Calculated properties

Compound; Symmetry; Case; Method; Remark; Isotropic hyperfine coupling constant of ¹⁷⁷Hf [MHz]; Axial part (A∥ − A_iso)/2 of the ¹⁷⁷Hf hyperfine tensor [MHz]
monoclinic hafnium dioxide; P21/c; substitutional N impurity at the O site neighboring a substitutional Y impurity at the Hf site, charge -1, spin 1/2, on the O site with 4 Hf at a mean 2.20 Å, about C1 symmetry, nucleus: Hf with 6 O at 2.06 to 2.24 Å and 1 N at 2.22 Å, 2.22 Å from the atom with the most spin; r2SCAN on HSE06 geometries; "this charge is never the stable one; the isotropic part lacks core polarization"; -20.6; -1.03